Calculated properties

- cubic ZrSiO₄ [F4̄3m, cubic], -1% equibiaxial strain in (110): r2SCAN calculated smallest direct gap 5.430 eV